Calculated properties

When an O atom (bonded to H and C; donating an H bond to O) of intact adsorbed acetylacetone (enol) on adsorbate-free Pt (111) facet (adsorbed at an areal density of 0.94/nm²) is calculated with RPBE ΔSCF on r²SCAN+rVV10 geometries (remark: its lab check passed, but had no case like this), the O 1s binding energy (referenced to the Fermi level, calibrated to one measured line) is 532.17 eV. When amorphous Ru72B28 with one added Nb atom (relaxed from the largest voids, site-averaged) is calculated with PBEsol on r²SCAN geometries (remark: not checked against measurements; a learned potential made the glass), the solution energy with bulk niobium as the reference state is -0.30 eV. When the V_P-Sn_In complex in zinc blende indium(III) phosphide (charge +1, spin 1/2, about Cs symmetry, nucleus: In with 4 P at 2.55 to 2.58 Å, 4.22 Å from the atom with the most spin, mean of 2 alike) is calculated with PBEsol on HSE06 geometries (remark: this charge is never the stable one), the net spin within the atom's Voronoi cell is 0.012 electrons. We ran HISS on the V_As-Zn_Ga complex in zinc blende gallium(III) arsenide [#216] (N↑ − N↓ equivalent to 1 μB at q = -1 and 0 μB at q = -2) (remark: one charge is never the lowest (negative U); the carrier moves to other atoms on the way, and a lower barrier may exist; one vibration describes it poorly; such barriers missed their lab check, and real ones can be far lower) and found that its Marcus activation energy for hole capture by the defect in charge state -2 is 0.24 eV. When the etch step (*N)Si(OH)3 + H2O(g) → *NH + Si(OH)4(g) (H2O breaking the last Si-N back bond; once the site has reacted with 2 H2O) on amorphous Si3N4 with NH2 and NH surface densities of 4.3 and 4.3 nm⁻² (Si center with bond distances of 1.63, 1.64 and 1.64 Å to O and 1.71 Å to N before reaction, 1.71 Å bond cleaved, 1.16 nm² simulation cell) is calculated with RPBE//r²SCAN+rVV10 (remark: not checked against measurements; one patch of a glass that a learned potential made; one site of one small amorphous model; the surface is metastable, as it has a lower form), the adsorption energy E_ads before reaction (negative = exothermic) is -0.14 eV. When the V_Ta-O_i complex in ditantalum silicide (Ta2Si) [#140] is calculated with r2SCAN (remark: not checked against measurements), the formation energy relative to the most stable O site in the extreme Ta-rich limit, where a native defect has zero formation energy is 3.92 eV, the formation energy relative to the most stable O site in the extreme Si-rich limit, where a native defect has zero formation energy is 0.97 eV and the formation energy above that of the most favorable O site, for chemical potentials at the middle of their allowed range is 2.03 eV. We ran B3LYP-D4/C-PCM on the first transition state in the aqueous cleavage of the Si-O bond of Si(OH)2-O in the ring Si(OH)2O(SiH2O)3 (a cluster model of SiO2) by H2F3⁻ (3 further explicit waters, etchant at 1 mol/L, associative path; at this point: Si-F forms and H transfer) and found that its internuclear distance of the scissile Si–O bond to the leaving group is 1.647 Å, its magnitude of the unstable-mode frequency is 147 1/cm, its forming Si–F bond distance is 2.146 Å and its angle θ between the incipient bond and the bond to the leaving group (LG) is 82 deg. When a Cd_Sn center in rutile stannic oxide (overall spin moment 3 μB when the defect charge is +1, 2 μB when it is 0, metastable arrangement when it is 0) is calculated with HSE06 (remark: such values missed their lab check), the relaxation energy in charge state +1, from the equilibrium geometry of charge state 0 is 0.59 eV, the Huang–Rhys factor S for relaxation in charge state +1 from the geometry of charge state 0 is 11, the effective phonon frequency ħΩ for charge state +1 in the +1/0 configuration coordinate diagram is 41 meV, the relaxation energy in charge state 0, from the equilibrium geometry of charge state +1 is 0.65 eV, the Huang–Rhys factor S for relaxation in charge state 0 from the geometry of charge state +1 is 12 and the effective phonon frequency ħΩ for charge state 0 in the +1/0 configuration coordinate diagram is 45 meV.